compound	space group	method	remark	result
Na6S5O	P31m	GGA-PBEsol	doubtful: the cell and its end members may not have kept one structure	mixing enthalpy with respect to P-62m NaO and P-62m NaS -11.17 meV atom⁻¹
In1 N3 Sc1 Y1	No. 10	LDA	doubtful	orientationally averaged effective hole mass (harmonic average) 0.406 m0